Computed values

Formula	Symmetry	Case	Method	Remark	Result
OsSi	Pm-3m	-	r²SCAN + Boltzmann transport with electron-phonon scattering	this method missed its lab check on Hall coefficients for a constant mean free path	ordinary Hall coefficient for ωcτ ≪ 1 at 295 K (RH < 0 for electrons) 2.12 ×10⁻¹⁰ m³/C; Hall mobility limited by electron-phonon scattering at T = 295 K 47 cm²/Vs
face-centered cubic Li	-	DFT-r2SCAN optimised crystal structure	HSE06 + Boltzmann transport with a constant relaxation time	the same calculation in r2SCAN missed its lab check on Hall coefficients for a constant mean free path	ordinary Hall coefficient for ωcτ ≪ 1 at 295 K (RH < 0 for electrons) -1.24 ×10⁻¹⁰ m³/C
face-centered cubic Pb	-	DFT-r2SCAN optimised crystal structure	PBEsol + Boltzmann transport with a constant relaxation time	the same calculation in r2SCAN missed its lab check on Hall coefficients for a constant mean free path; the mean Hall coefficient's sign depends on the scattering that is assumed	ordinary Hall coefficient for ωcτ ≪ 1 at 295 K (RH < 0 for electrons) -0.176 ×10⁻¹⁰ m³/C
NbPS	Immm	r2SCAN-relaxed structure, a < b < c	HSE06 + Boltzmann transport with a constant mean free path	the same calculation in r2SCAN missed its lab check; so anisotropic that a polycrystal's value can lie far from the mean	ordinary Hall coefficient R0 at 295 K in a weak field parallel to a (negative for electron-like carriers) -0.016 ×10⁻¹⁰ m³/C; ordinary Hall effect (OHE) coefficient in a weak b-axis magnetic field at 295 K (negative for electrons) -22.0 ×10⁻¹⁰ m³/C; low-field ordinary Hall coeff. (295 K, B ∥ c, n-type negative) -3.35 ×10⁻¹⁰ m³/C; directionally averaged low-field Hall coefficient R0 at T = 295 K -8.47 ×10⁻¹⁰ m³/C
C15 ScAl₂	Fd-3m	DFT-r2SCAN optimised crystal structure	r²SCAN + Boltzmann transport with a constant mean free path	this method missed its lab check	ordinary Hall coefficient for ωcτ ≪ 1 at 295 K (RH < 0 for electrons) 2.98 ×10⁻¹⁰ m³/C
γ''-Ni₃Nb	-	DFT-r2SCAN optimised crystal structure	PBEsol + Boltzmann transport with a constant mean free path	the same calculation in r2SCAN missed its lab check	ordinary Hall coefficient R0 at 295 K in a weak field parallel to a (negative for electron-like carriers) 0.998 ×10⁻¹⁰ m³/C; low-field ordinary Hall coeff. (295 K, B ∥ c, n-type negative) 0.737 ×10⁻¹⁰ m³/C; directionally averaged low-field Hall coefficient R0 at T = 295 K 0.911 ×10⁻¹⁰ m³/C
Sn₄Rh	I4₁/acd	DFT-r2SCAN optimised crystal structure	LAK + Boltzmann transport with a constant mean free path	the same calculation in r2SCAN missed its lab check; a component's sign depends on the scattering that is assumed	ordinary Hall coefficient R0 at 295 K in a weak field parallel to a (negative for electron-like carriers) 2.94 ×10⁻¹⁰ m³/C; low-field ordinary Hall coeff. (295 K, B ∥ c, n-type negative) -2.79 ×10⁻¹⁰ m³/C; directionally averaged low-field Hall coefficient R0 at T = 295 K 1.03 ×10⁻¹⁰ m³/C
SrNi2P2	I4/mmm	r2SCAN structure	r²SCAN with spin–orbit coupling + Boltzmann transport with a constant mean free path	the same calculation in r2SCAN missed its lab check; a component's sign depends on the scattering that is assumed; so anisotropic that a polycrystal's value can lie far from the mean	ordinary Hall coefficient R0 at 295 K in a weak field parallel to a (negative for electron-like carriers) -0.112 ×10⁻¹⁰ m³/C; low-field ordinary Hall coeff. (295 K, B ∥ c, n-type negative) 0.333 ×10⁻¹⁰ m³/C; directionally averaged low-field Hall coefficient R0 at T = 295 K 0.036 ×10⁻¹⁰ m³/C
Ni₃Ta	Pmmn	r2SCAN cell and atomic positions, with b > c > a	HSE06 + Boltzmann transport with a constant relaxation time	the same calculation in r2SCAN missed its lab check on Hall coefficients for a constant mean free path; so anisotropic that a polycrystal's value can lie far from the mean	ordinary Hall coefficient R0 at 295 K in a weak field parallel to a (negative for electron-like carriers) 5.80 ×10⁻¹⁰ m³/C; ordinary Hall effect (OHE) coefficient in a weak b-axis magnetic field at 295 K (negative for electrons) 1.40 ×10⁻¹⁰ m³/C; low-field ordinary Hall coeff. (295 K, B ∥ c, n-type negative) 1.79 ×10⁻¹⁰ m³/C; directionally averaged low-field Hall coefficient R0 at T = 295 K 3.00 ×10⁻¹⁰ m³/C
InAu₂Zr₂	P4/mbm	DFT-r2SCAN optimised crystal structure	PBEsol + Boltzmann transport with a constant relaxation time	the same calculation in r2SCAN missed its lab check on Hall coefficients for a constant mean free path; a component's sign depends on the scattering that is assumed; so anisotropic that a polycrystal's value can lie far from the mean	ordinary Hall coefficient R0 at 295 K in a weak field parallel to a (negative for electron-like carriers) -1.92 ×10⁻¹⁰ m³/C; low-field ordinary Hall coeff. (295 K, B ∥ c, n-type negative) -11.6 ×10⁻¹⁰ m³/C; directionally averaged low-field Hall coefficient R0 at T = 295 K -5.15 ×10⁻¹⁰ m³/C
potassium graphite (KC₈)	-	r2SCAN-relaxed structure, a < b < c	PBEsol + Boltzmann transport with a constant relaxation time	the same calculation in r2SCAN missed its lab check on Hall coefficients for a constant mean free path; a component's sign depends on the scattering that is assumed; so anisotropic that a polycrystal's value can lie far from the mean	ordinary Hall coefficient R0 at 295 K in a weak field parallel to a (negative for electron-like carriers) -6.04 ×10⁻¹⁰ m³/C; ordinary Hall effect (OHE) coefficient in a weak b-axis magnetic field at 295 K (negative for electrons) 1.67 ×10⁻¹⁰ m³/C; low-field ordinary Hall coeff. (295 K, B ∥ c, n-type negative) 2.03 ×10⁻¹⁰ m³/C; directionally averaged low-field Hall coefficient R0 at T = 295 K -0.782 ×10⁻¹⁰ m³/C
HfSb2	P4/nmm	r2SCAN structure	r²SCAN + Boltzmann transport with a constant mean free path	this method missed its lab check; may not be converged; so anisotropic that a polycrystal's value can lie far from the mean	ordinary Hall coefficient R0 at 295 K in a weak field parallel to a (negative for electron-like carriers) 3.77 ×10⁻¹⁰ m³/C; low-field ordinary Hall coeff. (295 K, B ∥ c, n-type negative) 2.62 ×10⁻¹⁰ m³/C; directionally averaged low-field Hall coefficient R0 at T = 295 K 3.38 ×10⁻¹⁰ m³/C